Calculations on Ti$_{2}$Mn$_{3}$Fe (P6$_{3}$/mmc) with r²SCAN yield a mean atomic volume of 13.2 Å^3/atom.